Simulation summary

[DFT-r2SCAN] Se-doped wurtzite Zn0.67Mg0.33O (2.08% anion substitution), stress-free, one quasi-random Zn32Mg16O47Se cell, single domain (remark: not checked against measurements): stiffness tensor element c11 = 202 GPa, stiffness tensor element c12 = 116 GPa, stiffness tensor element c13 = 102 GPa, stiffness tensor element c33 = 191 GPa, stiffness tensor element c44 = 43 GPa